Within GGA-PBEsol, tetragonal KLiMnS$_2$ [I-4m2, #119] (remark: not the ground state) is found to have a total magnetic moment per atom of 1.00 μB/atom.

A sheet of TiGePTe2 (+2% biaxial strain in its plane) was studied in r2SCAN meta-GGA (remark: doubtful), where its work function equals 5.14 eV.

Within GGA-PBE, Cd3Zn3TeS2Se3 [P31m] is found to have a density of 5.068 g/cm3, an average nearest-neighbour interatomic distance of 2.491 Å, a unit cell dimension a of 7.260 Å, a c-axis lattice parameter of 6.906 Å and a Cd-site bond length averaged over the 4 nearest neighbours of 2.638 Å.

trigonal ordered PbSe$_{0.5}$Te$_{0.5}$ [P3m1, #156] was studied in r2SCAN meta-GGA, where its frequency of the lowest Γ-point optical mode (negative values denote imaginary frequencies) equals 31.35 cm-1.